| Crystal | Symmetry | System | Functional | Computed band gap E$_{g}$ [eV] |
|---|---|---|---|---|
| YScN$_{2}$ (1 1 0) | P4/mmm | 7.0-Å-thick slab | hybrid DFT (HSE06) | 1.10 |
| ordered In$_{2}$Sn$_{0.5}$Ge$_{0.5}$SiO$_{7}$ | Cm | - | PBE0@PBE | 4.70 |
| ordered PbTe$_{0.75}$S$_{0.25}$ | Pm$\bar{3}$m | - | B3PW91 | 1.02 |
| vacancy-ordered double perovskite PtRb2Cl6 | - | - | DFT (PBE) | 1.81 |
| Al5P2As2Sb | Imm2 | - | DFT (LDA) | 0.96 |
| ordered Sn$_{0.2}$Si$_{0.8}$C | R3m | - | hybrid DFT (HSE06) | 1.69 |
| MoSeTe | P63mc | sheet, 2 layers | hybrid DFT (HSE06) | 1.16 |
| Al2Cu | - | (101) film, about 10 Å thick, with Pt for the outermost Cu | DFT (PBEsol) | 0.00 |